With MACE-MPA-0 (machine-learned potential), we obtain for MgGeNAs (P3m1, trigonal) a shear modulus (Hill average) of 36.51 GPa, a Young's modulus (Hill average) of 95.15 GPa, an elastic constant C11 of 157.2 GPa, an elastic constant C12 of 65.83 GPa, an elastic constant C13 of 36.67 GPa and an elastic constant C33 of 138.5 GPa.
With DFT (PBEsol), we obtain for zinc-blende CdSe a shear modulus (Hill average) of 15.45 GPa, a Young's modulus (Hill average) of 42.18 GPa, an elastic constant C11 of 63.76 GPa, an elastic constant C12 of 46.18 GPa and an elastic constant C44 of 22.54 GPa. Experimentally, CdSe (F-43m) has a Young's modulus of 53 GPa (film, on GaSb (211)B substrate, nanoindentation). Experimentally, CdSe (P63mc) has a shear modulus of 15.3 GPa.
With PET-OMat-S+D3(BJ) (machine-learned potential), we obtain for Sc2Sb2S3Te3 (Cm) a shear modulus (Hill average) of 20.57 GPa and a Young's modulus (Hill average) of 51.31 GPa.
Calculations on CaZrNi6B (P4mm, tetragonal) with PET-OMat-S (machine-learned potential) yield a shear modulus (Hill average) of 41.91 GPa, a Young's modulus (Hill average) of 114.8 GPa, an elastic constant C11 of 204.8 GPa, an elastic constant C12 of 98.17 GPa, an elastic constant C13 of 137.5 GPa and an elastic constant C33 of 170.0 GPa.
With PET-OMat-S (machine-learned potential), we obtain for La3Sn (Pm-3m, cubic) a shear modulus (Hill average) of 21.30 GPa, a Young's modulus (Hill average) of 54.81 GPa, an elastic constant C11 of 61.45 GPa, an elastic constant C12 of 33.54 GPa, an elastic constant C44 of 28.28 GPa and a Poisson's ratio (Hill average) of 0.287.
Calculations on CrMoC2 (P4/mmm, tetragonal) with PET-OMat-S (machine-learned potential) yield a shear modulus (Hill average) of 127.5 GPa, a Young's modulus (Hill average) of 326.3 GPa, an elastic constant C11 of 402.2 GPa, an elastic constant C12 of 203.1 GPa, an elastic constant C13 of 117.7 GPa and an elastic constant C33 of 539.5 GPa.
With r2SCAN meta-GGA, we obtain for MgO a shear modulus (Hill average) of 138.8 GPa, a Young's modulus (Hill average) of 328.7 GPa, an elastic constant C11 of 324.5 GPa, an elastic constant C12 of 98.18 GPa and an elastic constant C44 of 159.1 GPa. When MgO (Fm-3m) is measured, the shear modulus is 131 GPa (periclase, 298 K, VRH aggregate from single-crystal moduli), the Young's modulus is 310 GPa (ceramic, typical value), the C11 is 297.1 GPa (single crystal, 298 K, adiabatic), the C12 is 93 GPa (periclase, single crystal, 298 K) and the C44 is 148 GPa (periclase, single crystal, 298 K).
Calculations on BiInAsSb (R3m, rhombohedral) with MACE-MPA-0 (machine-learned potential) yield a shear modulus (Hill average) of 11.83 GPa, a Young's modulus (Hill average) of 32.52 GPa, an elastic constant C11 of 57.80 GPa, an elastic constant C12 of 30.06 GPa, an elastic constant C13 of 40.18 GPa and an elastic constant C33 of 53.02 GPa.
With DFT (PBEsol), we obtain for SiC7 (P-43m) a shear modulus (Hill average) of 340.5 GPa, a Young's modulus (Hill average) of 770.7 GPa, an elastic constant C11 of 724.2 GPa, an elastic constant C12 of 161.1 GPa and an elastic constant C44 of 386.6 GPa.
With PET-OMat-S (machine-learned potential), we obtain for CdMg6Se3Te4 (R3m, rhombohedral) a shear modulus (Hill average) of 13.21 GPa, a Young's modulus (Hill average) of 35.47 GPa, an elastic constant C11 of 58.15 GPa, an elastic constant C12 of 28.36 GPa, an elastic constant C13 of 25.18 GPa and an elastic constant C33 of 64.45 GPa.
Calculations on cubic BaPbO3 (Pm-3m, cubic) with DFT (PBE) yield a shear modulus (Hill average) of 59.61 GPa, a Young's modulus (Hill average) of 148.9 GPa, an elastic constant C11 of 198.5 GPa, an elastic constant C12 of 48.96 GPa, an elastic constant C44 of 51.21 GPa and a Poisson's ratio (Hill average) of 0.249.
Calculations on bcc Sb with PET-MAD-S 1.6 (machine-learned potential) yield a shear modulus (Hill average) of 15.11 GPa, a Young's modulus (Hill average) of 41.69 GPa, a Poisson's ratio (Hill average) of 0.379, a longitudinal speed of sound in a polycrystal of 3.208 km/s, a transverse speed of sound in a polycrystal of 1.416 km/s and an elastic Debye temperature of 159.0 K. Experiment gives Sb (R-3m) a Young's modulus of 77.9 GPa (298 K) and a Poisson's ratio of 0.33 (293 K). Experiment gives Sb (rhombohedral, R-3m) a Debye temperature of 211 K. Experiment gives Sb (trigonal, R-3m) a shear modulus of 20 GPa. Experiment gives Sb (α-As type, R-3m) a longitudinal speed of sound of 3140 m/s and a transverse speed of sound of 1800 m/s.
With DFT-LDA, we obtain for B2NP (P-6m2, hexagonal) a shear modulus (Hill average) of 52.42 GPa, a Young's modulus (Hill average) of 133.3 GPa, an elastic constant C11 of 483.6 GPa, an elastic constant C12 of 223.1 GPa and an elastic constant C13 of 4.26 GPa.
Calculations on α-BeSO4 with r2SCAN meta-GGA yield a shear modulus (Hill average) of 36.68 GPa, a Young's modulus (Hill average) of 82.26 GPa, an elastic constant C11 of 88.54 GPa, an elastic constant C12 of -22.07 GPa and an elastic constant C13 of 29.56 GPa.
Calculations on ScLuTa2O8 (P2, monoclinic) with MACE-MPA-0 (machine-learned potential) yield a shear modulus (Hill average) of 64.01 GPa, a Young's modulus (Hill average) of 169.3 GPa, a Poisson's ratio (Hill average) of 0.322, a longitudinal speed of sound in a polycrystal of 5.534 km/s, a transverse speed of sound in a polycrystal of 2.834 km/s and an elastic Debye temperature of 409.2 K.
Calculations on A15 Nb3Al (Pm-3n, cubic) with PET-OMAD-S (machine-learned potential) yield a shear modulus (Hill average) of 44.65 GPa, a Young's modulus (Hill average) of 121.0 GPa, an elastic constant C11 of 218.4 GPa, an elastic constant C12 of 99.05 GPa, an elastic constant C44 of 36.72 GPa and a Poisson's ratio (Hill average) of 0.355.